{"compound": "Al7As2Sb5", "space_group": "R3m", "method": "DFT-HSE06", "calculated smallest direct gap [eV]": 1.106}
{"compound": "Sn2ZrS5Se", "space_group": "P3m1", "method": "DFT (LDA)", "mean electron mass [electron masses]": 0.57}
{"compound": "K2SrSnTe4", "space_group": "I-42m", "method": "PET-MAD-S 1.6 (machine-learned potential)", "bulk modulus [GPa]": 17}
{"compound": "SnPt2TiCa", "space_group": "I-4m2", "method": "vdW-DF3-opt2", "density of states within about 0.2 eV of the Fermi level [states/eV per atom]": 0.750}